Simulation summary

## CaPt₃Al₂ [P6/mmm]
PET-OMat-S (machine-learned potential) results
elastic constant C44: 62.54 GPa
Poisson's ratio (Hill average): 0.265
longitudinal speed of sound in a polycrystal: 4.634 km/s
transverse speed of sound in a polycrystal: 2.621 km/s
elastic Debye temperature: 331.2 K

## Ba2TiTaO6 [P4/mmm]
MACE-MPA-0 (machine-learned potential) results
elastic constant C44: 88.33 GPa
Poisson's ratio (Hill average): 0.256
longitudinal speed of sound in a polycrystal: 6.037 km/s
transverse speed of sound in a polycrystal: 3.458 km/s
elastic Debye temperature: 477.4 K

## RbLiTeO4 [I-4]
PET-OMat-S+D3(BJ) (machine-learned potential) results
elastic constant C44: 9.30 GPa
Poisson's ratio (Hill average): 0.273
longitudinal speed of sound in a polycrystal: 3.446 km/s
transverse speed of sound in a polycrystal: 1.926 km/s
elastic Debye temperature: 241.4 K

## Ga5AlAs4Bi2 [P3m1]
DFT (PBEsol) results
elastic constant C44: 23.23 GPa
Poisson's ratio (Hill average): 0.296
longitudinal speed of sound in a polycrystal: 3.949 km/s
transverse speed of sound in a polycrystal: 2.126 km/s
elastic Debye temperature: 240.1 K